With isotropic Eliashberg theory in r²SCAN, we obtain for TiZr2Sc5N8 (I4/mmm) (spin-orbit: if heavy) a superconducting critical temperature Tc (isotropic Migdal–Eliashberg, r2SCAN, with any spin–orbit coupling correction) of 0.4 K.

Calculations on MnLaB4 (Cmmm) (double counting: fixed, bands: r2scan, kelvin: 600) with r²SCAN+DMFT at 600 K with a fixed double counting yield a relative change in resistivity for a tenfold reduction in the assumed scattering rate of 49 %.

Calculations on WB2C2 (P-6m2) with r2SCAN yield a shear modulus μ of 266 GPa and an elastic modulus (E) of 629 GPa.

With HSE06, we obtain for NbTaK2O6 (R3m) an enthalpy of formation of -2.66 eV per atom.

Calculations on Hg2GeSe4 (I-4) with DD-RSH-CAM with spin-orbit coupling yield a theoretical bandgap of 1.30 eV. In experiments on Hg2GeSe4 (I-4), the band gap is 1.17 eV (low-temperature tetragonal).

With HSE06, we obtain for SnNaKSi3As6 (P-1) a theoretical bandgap of 1.49 eV.

With PBEsol, we obtain for Re2Sr2O9 (P4/nmm) a volumetric mass density of 5.92 g/cm^3 and a decomposition energy ΔEd (compound minus competing phases) of 12 meV atom⁻¹.

With r2SCAN, we obtain for CuSrPF (P4/nmm) a shear modulus μ of 41 GPa and an elastic modulus (E) of 103 GPa.

Calculations on half-Heusler PtMgSb with r2SCAN yield a ρ(300 K) for 8 nm × 8 nm wire from r2SCAN of 23.2 μΩ cm.

With r²SCAN+rVV10, we obtain for the (02-21) surface of Li7MgCu4Ge3Si (R3m) (another cut) a surface energy γ of 0.96 J m-2.

Calculations on TlTi2C (P6_3/mmc) with r2SCAN yield a shear modulus μ of 96 GPa and an elastic modulus (E) of 234 GPa.

Calculations on the (12-32) surface of CdGa2SiN4 (R-3) with r2SCAN (remark: may be polar) yield a surface energy γ of 1.10 J m-2.

With Boltzmann equation in the hybrid HSE06, we obtain for Cr2SiO5 (P-1) (temperature: 600) (remark: without scattering by spins) an average lattice thermal conductivity at 600 K (HSE06) of 14.2 W/mK, a lowest directional lattice thermal conductivity at 600 K from the Boltzmann transport equation with HSE06 of 13.02 W/mK and a ratio of largest to smallest principal lattice thermal conductivity at 600 K from the phonon Boltzmann equation at the HSE06 level of 1.24.

With r2SCAN, we obtain for LaAu2Si2 (I4/mmm) a net spin moment of 0.00 Bohr magnetons per atom.

With HSE06, we obtain for MgSe2 (Pnnm) a theoretical lowest direct bandgap of 2.17 eV.

With r2SCAN, we obtain for GaAsO4 (I4_1md) an enthalpy of formation of -1.60 eV per atom. As measured, GaAsO4 (P3121) has a formation enthalpy of -240.6 kcal/mol, or -1.739 eV/atom (298 K).

Calculations on Sc4Ca3O8 (P4_332) with r2SCAN yield a volumetric mass density of 3.75 g/cm^3, a decomposition energy ΔEd (compound minus competing phases) of 83 meV atom⁻¹, an E_coh of 6.37 eV per atom and a DOS(EF) of 0.26 per eV per atom.

Calculations on VS3 (Pnnm) with r2SCAN yield a bulk elastic modulus of 50 GPa.

Calculations on Cu2LaO4 (C2/c) with r²SCAN+U (remark: the magnetic order is undecided) yield a largest site-resolved magnetic moment of 0.63 Bohr magnetons, a saturation magnetisation μ_0M_s of 0.14 T and an E(lowest non-FM order) − E(FM) of 1 meV per magnetic atom.

Calculations on AcHO (Pnma) with r2SCAN yield an enthalpy of formation of -2.36 eV per atom.

With HSE06, we obtain for ZrSe2O6 (P2_1/c) a theoretical lowest direct bandgap of 5.22 eV and a theoretical energy gap including spin-orbit interaction of 5.22 eV.

Calculations on BiY3O6 (R-3) with Boltzmann equation in r²SCAN yield a coherence fraction κC/(κP + κC) at 300 K from r2SCAN BTE calculations of 21.11 %, a highest-to-lowest directional ratio of lattice thermal conductivity κl at 300 K obtained by solving the BTE with r2SCAN force constants of 1.08, a lowest principal lattice thermal conductivity at 300 K from the phonon Boltzmann equation with r2SCAN force constants of 3.08 W/mK, a mean relative phonon linewidth at 300 K (BTE, r2SCAN) of 3.89 % and an average lattice thermal conductivity at 300 K (r2SCAN) of 3.16 W/mK.

Calculations on In2Au3La (P6_3/mmc) with r2SCAN yield an average volume per atom of 22.6 Å^3/atom.

With r²SCAN+rVV10, we obtain for calcite-type GaBO3 (R-3c) an enthalpy of formation of -2.40 eV per atom.